When the (0001) surface of Zr(HPO3)2 in P-3m1 is calculated with r2SCAN+D4, the ionization potential is 6.91 eV. We ran HSE06 on Sr₇CdAl₁₂O₂₄Se₂ in R3m and found that its magnetic moment is 0.00 μB/atom. We ran PBEsol on La₈Hf₁₅FeIr₁₆ in P4̄m2 and found that its volume is 21.6 Å³/atom. We ran r2SCAN on Ba₄Ni₄₈B₂₄S in Cm (spin polarisation off) and found that its density is 7.53 g/cm³, its cohesive energy is 5.28 eV/atom and its states at Fermi level is 0.455 per eV per atom.